Fe8 Hf1 Mg3 (R3m) was studied in r2SCAN meta-GGA, where its net magnetization equals 1.51 Bohr magnetons per atom. Cd1 Ga1 O5 W1 (C2/c) was studied in r²SCAN+U, where its net magnetization equals 0.12 Bohr magnetons per atom. Within r2SCAN meta-GGA, Ca1 O3 Rh1 (Cmcm) is found to have a net magnetization of 0.20 Bohr magnetons per atom. Within r²SCAN+rVV10, Cl8 Cu1 Ga2 (P21/c) is found to have a net magnetization of 0.09 Bohr magnetons per atom. Ca1 Cd2 Ir1 O6 (P21/c) was studied in r2SCAN meta-GGA, where its net magnetization equals 0.00 Bohr magnetons per atom. Within r2SCAN meta-GGA, NaCu4O(PO4)2Cl (P21/c) is found to have a net magnetization of 0.00 Bohr magnetons per atom. Within r²SCAN+rVV10, Au1 Ce1 Pb1 Te3 (P21/m) is found to have a net magnetization of 0.00 Bohr magnetons per atom. Rb3NaU2Se6 (C2/m) was studied in r²SCAN+rVV10, where its net magnetization equals 0.33 Bohr magnetons per atom. Cd1 Cl8 Li2 U1 (P2/m) was studied in r²SCAN+U, where its net magnetization equals 0.17 Bohr magnetons per atom. Within r²SCAN+U, CsCrSnF6 (Cm) is found to have a net magnetization of 0.33 Bohr magnetons per atom. Within r²SCAN+rVV10, Ca1 La1 P1 (I4/mmm) is found to have a net magnetization of 0.00 Bohr magnetons per atom. Ba2CoTeO6 (Fm-3m) was studied in r²SCAN+U, where its net magnetization equals 0.00 Bohr magnetons per atom.